Formula, Space group, System, Theory, Remark, Result
hcp Ru, P63/mmc, "interstitial carbon atom, in the lowest-energy configuration along its migration path", RPBE, a rival form or path lies close; the same calculation in PBEsol missed its lab check, lowest principal value of the elastic dipole (positive if it expands the crystal) 14.2 eV; middle principal value of the elastic dipole (positive if it expands the crystal) 14.2 eV; highest principal value of the elastic dipole (positive if it expands the crystal) 16.5 eV
"BH3 adsorbed on Si(111), with one H on each top Si atom", -, "coverage 0.87 per nm², intact", ωB97M-V//r2SCAN+rVV10, "not checked against measurements; counts from the monomer, though the vapour can be largely dimers", adsorption energy (negative if bound) -0.65 eV
amorphous InGaZnO4 of low density (5.24 g/cm³), -, "Ga atom (bonded to 4 O; 3.62 Å from the defect) at an O vacancy holding one H (charge -1; as H on metal; the missing O was bonded to 2 In, 1 Ga and 1 Zn; nearest metals Zn at 1.8 Å, Ga at 1.9 Å, In at 2.0 Å, In at 2.6 Å and In at 3.8 Å)", LAK on r2SCAN geometries, "such values missed their lab check; a learned potential made the glass; it may ionize in a larger cell; metals trap two of the electrons, and in HSE06 such forms are almost never as stable as charge +1", quadrupole coupling C_Q of ⁷¹Ga 32.4 MHz
vacuum-separated HfO2 (001) slab containing 8 cation planes and constructed from the non-centrosymmetric orthorhombic structure (space group Pca2_1), -, "polar c axis, 2 H2O adsorbed on each surface per 26 Å² cell, surfaces labeled by the as-cut polarization", PBEsol on r2SCAN+rVV10 geometries, "not checked against measurements; the film left that phase as it relaxed, and what it became depends on the search", "excess energy per surface area (mean of both faces, relative to the crystal and free H2O at 0 K) -0.252 J/m²; energy relative to the bulk monoclinic (P21/c) phase and free H2O at 0 K 8.4 meV per cation"
CCHCHCCCO adsorbed on the Mo (111) facet, -, -, rev-vdW-DF2, -, shortest bond from adsorbate C to surface Mo 2.08 Å; shortest bond from adsorbate O to surface Mo 2.03 Å; longest C-C bond length within the adsorbate 1.46 Å; C-H bond length within the adsorbate 1.10 Å; C-O bond length within the adsorbate 1.35 Å
a-SiO2 slab with 4.1 surface OH per nm², -, "reaction O-H* + HfCl4 → O-HfCl3* + HCl at a full inhibitor layer of bis(dimethylamino)dimethylsilane (bound by SiMe2(NMe2)2 + H* → SiC4H12N* + C2H7N; 2.1 per nm²), 1.45 nm² surface unit cell, gas-phase pressure of 10 Pa", transition-state theory on optB88-vdW//r2SCAN+rVV10, "not checked against measurements; from a constrained structure, not a true saddle; one patch of a glass that a learned potential made; the slab has a lower form; the top may be a constrained point on the way into the layer; with estimated vibrations", "log10 of the net rate per site in s⁻¹, ignoring competing reactions (150 °C) 4.1; log10 of the net rate per site in s⁻¹, ignoring competing reactions (250 °C) 3.7; log10 of the net rate per site in s⁻¹, ignoring competing reactions (350 °C) 3.1"
unsupported (100) nanosheet comprising 6 cationic layers of antipolar Pbca-ZrO2, -, "top and bottom surfaces each with 2 HCl added per 27 Å², Miller indices of the 10.1 × 5.3 × 5.1 Å cell", one-shot HSE06 on r2SCAN+rVV10 orbitals and geometries, not checked against measurements, "surface energy (mean of both faces, relative to the crystal and free HCl at 0 K) -0.17 J/m2; energy relative to the bulk monoclinic (P21/c) phase and free HCl at 0 K 6.6 meV per cation; energy of the crystal that it was cut from relative to the bulk monoclinic (P21/c) phase 54.5 meV per cation; energy change from the bare film (per HCl taken up, negative if favorable) -1.609 eV"
gaseous PPhCl2⁻, -, "doublet, anion of: dichloro(phenyl)phosphine", ωB97X-D3(BJ), -, Hirshfeld charge on the P atom 0.08 e; Hirshfeld charge on the phenyl ligand -0.27 e; Hirshfeld charge on each Cl atom -0.40 e; Hirshfeld spin population on the P atom 0.76; Hirshfeld spin population on the phenyl ligand 0.12; Hirshfeld spin population on each Cl atom 0.06